When amorphous Si–C–N (33 at.% Si, 55 at.% C and 12 at.% N, mass density 2.682 g cm⁻³) is calculated with r2SCAN+rVV10 (remark: a learned potential made the glass), the P is -1.9 GPa. We ran r2SCAN+rVV10 on amorphous Si–C–N (46 at.% Si, 20 at.% C and 34 at.% N, mass density 2.736 g cm⁻³) (remark: a learned potential made the glass; the glass is under strong stress) and found that its P is -10.9 GPa. When amorphous B–N–H (40 at.% B, 29 at.% N and 31 at.% H, mass density 2.009 g cm⁻³) is calculated with r2SCAN+rVV10 (remark: a learned potential made the glass), the P is 4.8 GPa. When amorphous Si–N (54 at.% Si and 46 at.% N, mass density 2.725 g cm⁻³) is calculated with r2SCAN+rVV10 (remark: a learned potential made the glass), the P is -2.8 GPa. When amorphous Si–C–H (25 at.% Si, 61 at.% C and 14 at.% H, mass density 2.290 g cm⁻³) is calculated with r2SCAN+rVV10 (remark: a learned potential made the glass), the P is 0.5 GPa. When amorphous B44N41H8C7 at 2.928 g/cm³ is calculated with r2SCAN+rVV10 (remark: a learned potential made the glass; the glass is under strong stress), the P is 12.9 GPa. When amorphous Si–C (33 at.% Si and 67 at.% C, mass density 2.208 g cm⁻³) is calculated with r2SCAN+rVV10 (remark: a learned potential made the glass), the P is -3.9 GPa. We ran r2SCAN+rVV10 on amorphous Si–N–H (60 at.% Si, 19 at.% N and 21 at.% H, mass density 2.312 g cm⁻³) (remark: a learned potential made the glass) and found that its P is 1.8 GPa. We ran r2SCAN+rVV10 on amorphous B58Si42 at 2.279 g/cm³ (remark: a learned potential made the glass) and found that its P is -4.5 GPa. We ran r2SCAN+rVV10 on amorphous Si–C (95 at.% Si and 5 at.% C, mass density 2.349 g cm⁻³) (remark: a learned potential made the glass) and found that its P is 0.4 GPa. When amorphous Si–B–N–H (36 at.% Si, 21 at.% B, 16 at.% N and 27 at.% H, mass density 2.011 g cm⁻³) is calculated with r2SCAN+rVV10 (remark: a learned potential made the glass), the P is 0.8 GPa. When amorphous Si–B (57 at.% Si and 43 at.% B, mass density 2.171 g cm⁻³) is calculated with r2SCAN+rVV10 (remark: a learned potential made the glass), the P is -4.5 GPa. When amorphous C65H22Si13 at 2.106 g/cm³ is calculated with r2SCAN+rVV10 (remark: a learned potential made the glass), the P is 1.1 GPa. When amorphous B37H32N31 at 2.618 g/cm³ is calculated with r2SCAN+rVV10 (remark: a learned potential made the glass; the glass is under strong stress), the P is 21.6 GPa. We ran r2SCAN+rVV10 on amorphous Si–C (17 at.% Si and 83 at.% C, mass density 2.499 g cm⁻³) (remark: a learned potential made the glass) and found that its P is -1.1 GPa. We ran r2SCAN+rVV10 on amorphous C65H21Si14 at 1.864 g/cm³ (remark: a learned potential made the glass) and found that its P is -0.7 GPa. We ran r2SCAN+rVV10 on amorphous C–H (74 at.% C and 26 at.% H, mass density 2.023 g cm⁻³) (remark: a learned potential made the glass) and found that its P is 4.9 GPa. We ran r2SCAN+rVV10 on amorphous N38H32Si30 at 2.522 g/cm³ (remark: a learned potential made the glass) and found that its P is 3.6 GPa. We ran r2SCAN+rVV10 on amorphous Si–C (44 at.% Si and 56 at.% C, mass density 2.537 g cm⁻³) (remark: a learned potential made the glass; the glass is under strong stress) and found that its P is -10.2 GPa. When amorphous C51H29Si15O5 at 2.197 g/cm³ is calculated with r2SCAN+rVV10 (remark: a learned potential made the glass), the P is 3.5 GPa. We ran r2SCAN+rVV10 on amorphous Si–C (18 at.% Si and 82 at.% C, mass density 2.931 g cm⁻³) (remark: a learned potential made the glass) and found that its P is 5.0 GPa. When amorphous B–C–H (37 at.% B, 31 at.% C and 32 at.% H, mass density 2.208 g cm⁻³) is calculated with r2SCAN+rVV10 (remark: a learned potential made the glass; the glass is under strong stress), the P is 16.3 GPa. We ran r2SCAN+rVV10 on amorphous Si–B (85 at.% Si and 15 at.% B, mass density 2.456 g cm⁻³) (remark: a learned potential made the glass) and found that its P is 1.9 GPa. When amorphous Si–H (51 at.% Si and 49 at.% H, mass density 1.983 g cm⁻³) is calculated with r2SCAN+rVV10 (remark: a learned potential made the glass), the P is 6.1 GPa. We ran r2SCAN+rVV10 on amorphous Si–B–C (77 at.% Si, 18 at.% B and 5 at.% C, mass density 2.479 g cm⁻³) (remark: a learned potential made the glass) and found that its P is 1.1 GPa. When amorphous C–H (56 at.% C and 44 at.% H, mass density 2.476 g cm⁻³) is calculated with r2SCAN+rVV10 (remark: a learned potential made the glass; the glass is under strong stress), the P is 32.0 GPa. When amorphous C49N28Si23 at 2.348 g/cm³ is calculated with r2SCAN+rVV10 (remark: a learned potential made the glass; the alloy has partly unmixed), the P is -4.3 GPa. When amorphous Si70N22H8 at 2.144 g/cm³ is calculated with r2SCAN+rVV10 (remark: a learned potential made the glass), the P is -3.5 GPa. When amorphous boron-hydrogen (70 at.% B and 30 at.% H, mass density 2.133 g cm⁻³) is calculated with r2SCAN+rVV10 (remark: a learned potential made the glass; the glass is under strong stress; the alloy has partly unmixed), the P is 17.4 GPa. We ran r2SCAN+rVV10 on amorphous Si–C–N–H (43 at.% Si, 9 at.% C, 27 at.% N and 21 at.% H, mass density 2.401 g cm⁻³) (remark: a learned potential made the glass) and found that its P is -1.0 GPa. When amorphous C–H (84 at.% C and 16 at.% H, mass density 2.822 g cm⁻³) is calculated with r2SCAN+rVV10 (remark: a learned potential made the glass; the glass is under strong stress), the P is 14.5 GPa. When amorphous Si0.47N0.43O0.1 (mass density 2.589 g cm⁻³) is calculated with r2SCAN+rVV10 (remark: a learned potential made the glass), the P is -4.7 GPa.